Computed values

Crystal	Symmetry	Case	Theory	Remark	Mean electronic relative permittivity	Long-wavelength refractive index (mean over directions)
AlInN2	P-4m2	+1% axial strain in the [100] direction	DFT (PBEsol)	doubtful	6.425	2.535
CsNa2SbSe4	I-42m	-	SOGGA11	-	3.836	1.959